Calculated properties

Q: What does GGA-PBE give for Be2ZnCd3Te6 (space group P1) (remark: doubtful: it includes the strain energy of another functional's geometry)?
A: The excess enthalpy over a mechanical mixture of Imm2 BeZn2Te3 and Imm2 BeCd2Te3 is 4.152 meV/atom.